[r²SCAN] cubic Ba2 Nb1 O6 Rh1 (Fm-3m, no. 225): Hill-averaged Poisson ratio = 0.265, aggregate compressional wave velocity V_P = 6.576 km s⁻¹, speed of sound (shear waves, polycrystal) = 3.718 km s⁻¹, Debye temperature from elastic constants = 519.7 K